Calculated properties

With LAK on r2SCAN geometries, we obtain for an O atom (bonded to 2 In and 2 Zn; 3.25 Å from the defect) at an O vacancy (charge 0; the missing O was bonded to 1 In, 1 Ga and 1 Zn; nearest metals Zn at 1.5 Å, Ga at 1.7 Å, In at 2.5 Å, In at 3.1 Å and Ga at 3.4 Å) in In-Ga-Zn oxide (amorphous, 3:2:1 metal atomic ratio) (remark: such values missed their lab check; a learned potential made the glass) a ¹⁷O C_Q of -1.60 MHz.
With HSE06 on r2SCAN geometries, we obtain for an O atom (bonded to 2 In and 1 Ga; 3.31 Å from the defect) at interstitial H (charge -1; as a hydroxyl; nearest metals Ga at 2.2 Å, Ga at 2.4 Å, In at 2.7 Å, In at 3.0 Å and Ga at 3.2 Å) in a-In-Ga-O (cation ratio In:Ga = 1:5) (remark: such values missed their lab check; a learned potential made the glass; metals trap two of the electrons, and in HSE06 such forms are almost never as stable as charge +1; includes a lasting rearrangement of the glass) a ¹⁷O C_Q of 3.94 MHz.
With HSE06 on r2SCAN geometries, we obtain for an O atom (bonded to 1 In and 3 Zn; 3.60 Å from the defect) at an O vacancy holding two H (charge 0; as one H on metal and a hydroxyl; the missing O was bonded to 2 In and 1 Ga; nearest metals Ga at 1.9 Å, In at 2.3 Å, In at 2.5 Å, Zn at 3.2 Å and Zn at 3.8 Å) in In-Ga-Zn oxide (amorphous, 5:1:6 metal atomic ratio) (remark: such values missed their lab check; a learned potential made the glass; it may ionize in a larger cell) a ¹⁷O C_Q of 3.69 MHz.
With LAK on r2SCAN geometries, we obtain for an O atom (bonded to 4 Zn; 2.84 Å from the defect) at an O vacancy holding one H (charge +1; as H on metal; the missing O was bonded to 2 In and 1 Zn; nearest metals Zn at 2.0 Å, In at 2.1 Å, In at 2.5 Å, Zn at 2.8 Å and Zn at 3.2 Å) in a-In-Zn-O (cation ratio In:Zn = 1:5) (remark: such values missed their lab check; a learned potential made the glass) a ¹⁷O C_Q of -2.01 MHz.
Calculations on an O atom (bonded to 1 Ga and 2 Zn; to 2 Ga and 2 Zn without the defect; 2.01 Å from the defect) at an O vacancy (charge +2; the missing O was bonded to 3 Zn; nearest metals Zn at 2.1 Å, Zn at 2.7 Å, Zn at 2.7 Å, Ga at 3.2 Å and Zn at 3.3 Å) in a-Ga-Zn-O (cation ratio Ga:Zn = 1:2) with r²SCAN (remark: such values missed their lab check; a learned potential made the glass; includes a lasting rearrangement of the glass) yield a ¹⁷O C_Q of 5.51 MHz and a quadrupolar asymmetry parameter η_Q of 0.33.
Calculations on an O atom (bonded to 2 Ga and 1 Zn; 3.29 Å from the defect) at an O vacancy (charge +2; the missing O was bonded to 1 In, 1 Ga and 1 Zn; nearest metals In at 2.2 Å, Ga at 2.3 Å, Zn at 2.4 Å, Zn at 3.2 Å and Zn at 3.3 Å) in amorphous In-Ga-Zn oxide (In:Ga:Zn = 1:1:2) with r²SCAN (remark: such values missed their lab check; a learned potential made the glass) yield a ¹⁷O C_Q of 3.10 MHz and a quadrupolar asymmetry parameter η_Q of 0.57.
With r²SCAN, we obtain for an O atom (bonded to 2 In and 1 Zn at 1.85 to 2.04 Å) in amorphous In-Zn oxide (In:Zn = 5:1) (defect-free, quenched sample 4) (remark: such values missed their lab check; a learned potential made the glass) a ¹⁷O C_Q of 5.06 MHz and a quadrupolar asymmetry parameter η_Q of 0.18.
With LAK on r2SCAN geometries, we obtain for an O atom (bonded to 1 In and 2 Ga; 2.96 Å from the defect) at interstitial H (charge -1; as a hydroxyl; nearest metals Ga at 2.4 Å, In at 2.7 Å, In at 2.8 Å, Ga at 2.8 Å and In at 3.0 Å) in amorphous In-Ga oxide (In:Ga = 2:1) (remark: such values missed their lab check; a learned potential made the glass; it may ionize in a larger cell; metals trap two of the electrons, and in HSE06 such forms are almost never as stable as charge +1) a ¹⁷O C_Q of 4.91 MHz.
Calculations on an O atom (neighbours Ga at 1.83 Å (which has 4 O), Ga at 1.84 Å (4 O), Zn at 1.94 Å (4 O); 2.24 Å from the defect) at an O vacancy holding one H (charge +1; as H on metal; the missing O was bonded to 2 Ga and 1 Zn; nearest metals Ga at 1.6 Å, Zn at 2.4 Å, Ga at 2.4 Å, Ga at 3.1 Å and Ga at 3.1 Å) in amorphous Ga-Zn oxide (Ga:Zn = 2:1) with r²SCAN (remark: such values missed their lab check; a learned potential made the glass) yield a ¹⁷O C_Q of 5.81 MHz and a quadrupolar asymmetry parameter η_Q of 0.46.
Calculations on an O atom (bonded to 1 In and 3 Zn at 1.94 to 2.21 Å) in In-Ga-Zn oxide (amorphous, 2:1:3 metal atomic ratio) (defect-free quenched configuration #7) with HSE06 on r2SCAN geometries (remark: such values missed their lab check; a learned potential made the glass) yield a ¹⁷O C_Q of -2.03 MHz.
With LAK on r2SCAN geometries, we obtain for an O atom (bonded to 1 In, 1 Ga and 1 Zn; 2.89 Å from the defect) at an O vacancy holding one H (charge +1; as H on metal; the missing O was bonded to 3 In and 1 Ga; nearest metals Ga at 1.9 Å, In at 2.2 Å, In at 2.3 Å, In at 2.7 Å and Zn at 3.0 Å) in In-Ga-Zn oxide (amorphous, 3:1:2 metal atomic ratio) (remark: such values missed their lab check; a learned potential made the glass) a ¹⁷O C_Q of 5.53 MHz.
Calculations on an O atom (bonded to 3 Ga; 3.82 Å from the defect) at interstitial H (charge +1; as a hydroxyl; nearest metals Ga at 2.4 Å, Ga at 2.5 Å, Ga at 3.0 Å, Ga at 3.1 Å and Ga at 3.2 Å) in amorphous Ga2O3 (a-Ga2O3) with HSE06 on r2SCAN geometries (remark: such values missed their lab check; a learned potential made the glass) yield a ¹⁷O C_Q of 6.56 MHz.
With LAK on r2SCAN geometries, we obtain for an O atom (bonded to 3 In; 2.67 Å from the defect) at an O vacancy (charge 0; the missing O was bonded to 4 In; nearest metals In at 1.7 Å, In at 2.2 Å, In at 2.3 Å, In at 2.6 Å and In at 3.8 Å) in amorphous In2O3 (a-In2O3) (remark: such values missed their lab check; a learned potential made the glass; it may ionize in a larger cell; includes a lasting rearrangement of the glass) a ¹⁷O C_Q of -2.70 MHz.
With LAK on r2SCAN geometries, we obtain for an O atom (bonded to 1 In and 2 Ga; 3.64 Å from the defect) at interstitial H (charge +1; as a hydroxyl; nearest metals In at 2.6 Å, Zn at 2.7 Å, In at 2.7 Å, Ga at 2.7 Å and In at 3.0 Å) in In-Ga-Zn oxide (amorphous, 2:1:2 metal atomic ratio) (remark: such values missed their lab check; a learned potential made the glass) a ¹⁷O C_Q of 4.79 MHz.
Calculations on an O atom (bonded to 1 In, 1 Ga and 1 Zn; 3.26 Å from the defect) at an O vacancy holding two H (charge +2; as one H on metal and a hydroxyl; the missing O was bonded to 1 In, 1 Ga and 1 Zn; nearest metals Ga at 2.1 Å, Zn at 2.2 Å, In at 2.7 Å, Ga at 2.8 Å and Zn at 3.1 Å) in In-Ga-Zn oxide (amorphous, 1:4:1 metal atomic ratio) with r²SCAN (remark: such values missed their lab check; a learned potential made the glass) yield a ¹⁷O C_Q of 5.03 MHz and a quadrupolar asymmetry parameter η_Q of 0.20.
Calculations on an O atom (bonded to 2 Ga and 1 Zn; 2.89 Å from the defect) at an O vacancy holding one H (charge -1; as H on metal; the missing O was bonded to 2 Ga and 1 Zn; nearest metals Ga at 1.8 Å, Ga at 1.8 Å, Zn at 2.4 Å, Zn at 3.0 Å and Zn at 3.3 Å) in a-Ga-Zn-O (cation ratio Ga:Zn = 1:1) with r²SCAN (remark: such values missed their lab check; a learned potential made the glass; metals trap two of the electrons) yield a ¹⁷O C_Q of 4.28 MHz and a quadrupolar asymmetry parameter η_Q of 0.68.
Calculations on an O atom (bonded to 2 Ga and 1 Zn at 1.84 to 1.94 Å) in In-Ga-Zn oxide (amorphous, 2:3:1 metal atomic ratio) (defect-free quenched configuration #3) with HSE06 on r2SCAN geometries (remark: such values missed their lab check; a learned potential made the glass) yield a ¹⁷O C_Q of 4.54 MHz.
Calculations on an O atom (bonded to 3 In and 1 Zn; 3.00 Å from the defect) at an O vacancy holding one H (charge -1; as H on metal; the missing O was bonded to 3 In and 1 Zn; nearest metals In at 1.9 Å, In at 2.1 Å, In at 2.6 Å, Zn at 2.7 Å and In at 2.9 Å) in a-In-Zn-O (cation ratio In:Zn = 2:1) with LAK on r2SCAN geometries (remark: such values missed their lab check; a learned potential made the glass; it may ionize in a larger cell; metals trap two of the electrons, and in HSE06 such forms are almost never as stable as charge +1) yield a ¹⁷O C_Q of 1.04 MHz.
With HSE06 on r2SCAN geometries, we obtain for an O atom (bonded to 1 Ga and 2 Zn; 3.81 Å from the defect) at interstitial H (charge -1; as H on metal; nearest metals Zn at 1.6 Å, Zn at 1.8 Å, Zn at 3.1 Å, Zn at 3.2 Å and Ga at 3.3 Å) in a-Ga-Zn-O (cation ratio Ga:Zn = 1:5) (remark: such values missed their lab check; a learned potential made the glass; usually not the lowest form at this charge) a ¹⁷O C_Q of 5.06 MHz.
Calculations on an O atom (bonded to 1 In and 2 Ga at 1.83 to 2.20 Å) in a-In-Ga-O (cation ratio In:Ga = 1:2) (defect-free quenched configuration #7) with HSE06 on r2SCAN geometries (remark: such values missed their lab check; a learned potential made the glass) yield a ¹⁷O C_Q of 5.60 MHz.
Calculations on an O atom (bonded to 2 In and 2 Zn; to 1 In and 3 Zn without the defect; 2.48 Å from the defect) at an O vacancy (charge 0; the missing O was bonded to 1 In and 3 Zn; nearest metals Zn at 1.7 Å, Zn at 1.8 Å, In at 2.2 Å, Zn at 2.7 Å and In at 3.0 Å) in amorphous In-Zn oxide (In:Zn = 1:2) with HSE06 on r2SCAN geometries (remark: such values missed their lab check; a learned potential made the glass; it may ionize in a larger cell; includes a lasting rearrangement of the glass) yield a ¹⁷O C_Q of -1.15 MHz.
With r²SCAN, we obtain for an O atom (bonded to 1 In, 1 Ga and 2 Zn at 1.92 to 2.23 Å) in amorphous InGaZnO4 cooled from the melt at 3 K/ps (defect-free quenched configuration #6) (remark: such values missed their lab check; a learned potential made the glass) a ¹⁷O C_Q of 3.01 MHz and a quadrupolar asymmetry parameter η_Q of 0.40.
Calculations on an O atom (bonded to 1 In and 2 Ga; 2.13 Å from the defect) at interstitial H (charge -1; as a hydroxyl; nearest metals Ga at 2.6 Å, In at 2.7 Å, In at 2.9 Å, In at 2.9 Å and Ga at 2.9 Å) in a-In-Ga-O (cation ratio In:Ga = 1:1) with r²SCAN (remark: such values missed their lab check; a learned potential made the glass; metals trap two of the electrons, and in HSE06 such forms are almost never as stable as charge +1) yield a ¹⁷O C_Q of 3.72 MHz and a quadrupolar asymmetry parameter η_Q of 0.34.
Calculations on an O atom (bonded to 2 Ga and 2 Zn; to 2 Ga and 1 Zn without the defect; 3.27 Å from the defect) at an O vacancy (charge 0; the missing O was bonded to 2 Ga and 2 Zn; nearest metals Ga at 1.5 Å, Ga at 1.6 Å, Zn at 2.5 Å, Zn at 2.8 Å and Zn at 3.3 Å) in In-Ga-Zn oxide (amorphous, 1:1:4 metal atomic ratio) with LAK on r2SCAN geometries (remark: such values missed their lab check; a learned potential made the glass; includes a lasting rearrangement of the glass) yield a ¹⁷O C_Q of 3.81 MHz.
With r²SCAN, we obtain for an O atom (bonded to 3 In and 1 Ga; 3.88 Å from the defect) at interstitial H (charge -1; as H on metal; nearest metals Ga at 1.7 Å, In at 2.0 Å, Ga at 2.6 Å, In at 3.6 Å and Ga at 3.7 Å) in a-In-Ga-O (cation ratio In:Ga = 3:1) (remark: such values missed their lab check; a learned potential made the glass; usually not the lowest form at this charge) a ¹⁷O C_Q of 2.52 MHz and a quadrupolar asymmetry parameter η_Q of 0.18.
With HSE06 on r2SCAN geometries, we obtain for an O atom (bonded to 3 In and 1 Zn; 2.40 Å from the defect) at an O vacancy (charge +2; the missing O was bonded to 4 In; nearest metals In at 2.2 Å, In at 2.6 Å, In at 2.7 Å, In at 3.1 Å and In at 3.6 Å) in In-Ga-Zn oxide (amorphous, 3:1:1 metal atomic ratio) (remark: such values missed their lab check; a learned potential made the glass) a ¹⁷O C_Q of 3.44 MHz.
With HSE06 on r2SCAN geometries, we obtain for an O atom (bonded to 3 In and 1 Zn at 1.94 to 2.55 Å) in a-In-Zn-O (cation ratio In:Zn = 1:1) (defect-free quenched configuration #5) (remark: such values missed their lab check; a learned potential made the glass) a ¹⁷O C_Q of -1.47 MHz.
Calculations on an O atom (bonded to 3 Ga; 2.66 Å from the defect) at an O vacancy with one H 2.1 Å away (charge -1; as H on metal; the missing O was bonded to 3 Ga; the metals nearest to the vacant site are Ga at 1.5 Å, Ga at 1.7 Å, Ga at 2.5 Å, Ga at 3.5 Å and Zn at 3.5 Å) in amorphous Ga-Zn oxide (Ga:Zn = 5:1) with HSE06 on r2SCAN geometries (remark: such values missed their lab check; a learned potential made the glass; metals trap two of the electrons) yield a ¹⁷O C_Q of 5.08 MHz.
With HSE06 on r2SCAN geometries, we obtain for an O atom (bonded to 1 In and 2 Ga at 1.87 to 2.07 Å) in In-Ga-Zn oxide (amorphous, 10:1:1 metal atomic ratio) (defect-free quenched configuration #6) (remark: such values missed their lab check; a learned potential made the glass) a ¹⁷O C_Q of 6.13 MHz.
Calculations on an O atom (bonded to 1 In and 2 Ga; 3.44 Å from the defect) at an O vacancy holding one H (charge -1; as H on metal; the missing O was bonded to 1 In, 1 Ga and 1 Zn; nearest metals Zn at 1.7 Å, Ga at 1.9 Å, In at 2.6 Å, Ga at 3.0 Å and Ga at 3.4 Å) in amorphous In-Ga-Zn oxide (In:Ga:Zn = 1:2:1) with HSE06 on r2SCAN geometries (remark: such values missed their lab check; a learned potential made the glass; it may ionize in a larger cell; metals trap two of the electrons, and in HSE06 such forms are almost never as stable as charge +1) yield a ¹⁷O C_Q of 5.34 MHz.
Calculations on an O atom (bonded to 1 In, 1 Ga and 2 Zn at 1.95 to 2.13 Å) in In-Ga-Zn oxide (amorphous, 1:3:2 metal atomic ratio) (defect-free quenched configuration #8) with HSE06 on r2SCAN geometries (remark: such values missed their lab check; a learned potential made the glass) yield a ¹⁷O C_Q of 2.62 MHz.
With HSE06 on r2SCAN geometries, we obtain for an O atom (bonded to 1 Ga and 3 Zn; 3.70 Å from the defect) at interstitial H (charge +1; as a hydroxyl; nearest metals Zn at 2.4 Å, Zn at 2.4 Å, Zn at 2.5 Å, Ga at 2.6 Å and Zn at 2.6 Å) in In-Ga-Zn oxide (amorphous, 1:3:6 metal atomic ratio) (remark: such values missed their lab check; a learned potential made the glass) a ¹⁷O C_Q of -4.46 MHz.